DFT results

r²SCAN+U run on Mn4La2Sr2O11 (No. 139) finished: field gradient Vzz (Sr) = 6.31 ×10²¹ V/m², field gradient's asymmetry (Sr) = 0.13, quadrupole coupling size (Sr) = 46.5 MHz, highest NQR line (Sr) = 7.75 MHz, field gradient Vzz (La) = -1.82 ×10²¹ V/m², field gradient's asymmetry (La) = 0.00
r2SCAN run on AgInS2O8 (No. 12) finished: field gradient Vzz (S) = -2.99 ×10²¹ V/m², field gradient's asymmetry (S) = 0.17, quadrupole coupling size (S) = 5.02 MHz, highest NQR line (S) = 2.52 MHz
r²SCAN+rVV10 run on Sr2TlNaBr6 (No. 146) finished: field gradient Vzz (Na) = 0.088 ×10²¹ V/m², field gradient's asymmetry (Na) = 0.00, quadrupole coupling size (Na) = 0.221 MHz, highest NQR line (Na) = 0.111 MHz, field gradient Vzz (Tl) = 5.45 ×10²¹ V/m², field gradient's asymmetry (Tl) = 0.00
r2SCAN run on Fe8HfY3 (No. 160) finished: field gradient Vzz (Hf) = -1.30 ×10²¹ V/m², field gradient's asymmetry (Hf) = 0.00, quadrupole coupling size (Hf) = 106 MHz, highest NQR line (Hf) = 22.8 MHz